compound, space group, system, theory, "superconducting temperature by anisotropic Eliashberg theory in r2SCAN, with any correction for spin-orbit coupling [K]"
K2Mg5In3, "I4/mmm, #139", -, anisotropic Eliashberg theory in r²SCAN, 0.0
Sc2Cu5Ga3, "R-3m, #166", spin-orbit: if heavy, anisotropic Eliashberg theory in r²SCAN, 0.4